First-principles data

r²SCAN run on orthorhombic Ga8P3As3Sb2 (Amm2), neutral arsenic vacancy (site 1 of 2), 32-atom cell, chemical potentials of the pure elements finished: energy of formation = 3.07 eV
r²SCAN run on Au3Cu2In (Cmmm), (010) surface, 12.9 Å film finished: work function φ = 4.58 eV
r²SCAN run on Zn2GaNO2 (Cmc21), Cd substituting for Ga, 1 in 6 finished: net spin magnetization integrated over the cell = 1 μB, largest single-site spin moment (m_max) = 0.315 μB
SevenNet-l3i5+D3(BJ) (machine-learned potential) run on CaTeO4 (Pbcn), S substituting for O (next to 2 Te), 1 in 32 finished: substitutional energy = 2.62 eV
HISS run on HfScZr6Sb4P4 (Cm) finished: electronic density of states near the Fermi level (within about 0.4 eV) = 0.287 states/eV per atom
r²SCAN run on tetragonal Y5Zn (P4/mmm), (1 1 0) surface, 10.0 Å thick finished: work function φ = 2.88 eV
MACE-MPA-0 (machine-learned potential) run on hexagonal Nb2BGe (P6_3/mmc), silicon substituting for germanium, 1-in-8 replacement finished: substitutional energy = -0.15 eV
HSE12 run on cubic Sr2MgZn (Fm-3m), silver substituting for magnesium, 1-in-8 replacement finished: electronic density of states near the Fermi level (within about 0.4 eV) = 0.648 states/eV per atom
r²SCAN run on tetragonal Ba2TiRuO6 (P4/mmm), neutral titanium-on-ruthenium antisite, cell size N_atoms = 40 finished: average nearest-neighbor outward relaxation at the defect site = -0.021 angstrom, maximum host-atom displacement = 0.033 angstrom
MACE-MPA-0 (machine-learned potential) run on LaZn3Si (Fmm2) finished: bulk modulus = 75 GPa
GGA-PBEsol run on tetragonal Ta3Nb4 (I4/mmm), (1 1 0) surface, 7.0 Å thick finished: specific surface energy = 2.44 J m-2
r²SCAN run on MgCdZn4S6 (R3), Ga substituting for Cd, 1 in 4 finished: lattice constant a = 6.741 angstrom, c-axis lattice parameter = 19.18 angstrom, ΔV/V (per-atom volumes) = -0.114 %